DFT results

r²SCAN+rVV10 gives the etch step (*Si)SiF3 + HCl(g) → *SiH + SiClF3(g) (HCl breaking the last Si-Si back bond; once the site has reacted with 2 F2) on Si(111) surface with each topmost Si atom bonded to one F atom (simulation cell of 1.15 nm²) (remark: an adsorbed atom starts beneath the surface; other bonds change too) a barrier ZPE correction (referenced to the adsorbed initial state) of -0.05 eV and a ZPE correction to ETS (referenced to the separated reactants) of -0.02 eV. r²SCAN+rVV10 gives the reaction O-H* + SiH3(NSi2H6) → O-SiH2(NSi2H6)* + H2 (first ligand exchange) on (101) surface of α-cristobalite SiO₂ with 4.9 Q³ silanols per nm² (in-plane supercell area of 1.63 nm²) a ZPVE correction to ΔE‡ referenced to the adsorbed reactants of -0.06 eV, a ΔZPE‡ relative to the separated reactants of -0.04 eV, a zero-point correction to the adsorption energy of the unreacted molecule of 0.02 eV and a ZPE correction to the reaction energy from separated reactants to separated products of -0.16 eV.